{"formula": "cubic BN", "case": "silicon-vacancy pair (Si_{B}–V_{N}), charge 0, spin 1, about C3v symmetry, nucleus: B with 4 N at 1.55 to 1.57 Å, 4.22 Å from the atom with the most spin, mean of 6 alike", "xc": "DD-PBE0 on HSE06 geometries", "isotropic ¹¹B hyperfine coupling a [MHz]": 6.09, "axial ¹¹B hyperfine coupling b (A∥ = a + 2b) [MHz]": 1.02, "quadrupole coupling eQVzz/h of ¹¹B [MHz]": -0.08, "net spin on the atom (in its Voronoi cell) [electrons]": 0.014}
{"formula": "4H-SiC", "sg": "P6_3mc", "case": "pair made of boron at the carbon position and vanadium at the silicon position, 4H polytype, charge -1, spin 1/2, on the quasi-cubic site of C and the quasi-cubic site of Si, about Cs symmetry, nucleus: B with 3 Si at 1.92 to 1.93 Å and 1 V at 2.00 Å, part of the defect, 2.0 Å from the atom with the most spin", "xc": "DD-PBE0 on HSE06 geometries", "remark": "a mean over unlike nuclei or directions; sensitive to the k-mesh", "isotropic ¹¹B hyperfine coupling a [MHz]": -20.2, "axial ¹¹B hyperfine coupling b (A∥ = a + 2b) [MHz]": 1.57, "quadrupole coupling eQVzz/h of ¹¹B [MHz]": 0.16, "net spin on the atom (in its Voronoi cell) [electrons]": -0.028}